At the r2SCAN meta-GGA level, the Pb(Tl) defect in ThTl₂Au₂Te₄ [C2/m] (1/8 substitution) (remark: doubtful: it includes the strain energy of another functional's geometry) shows a substitutional energy of 1.1 eV.
At the DFT (PBEsol) level, the Y(Gd) defect in L21 GdPd₂In (1/8 substitution) shows a substitutional energy of -0.2 eV.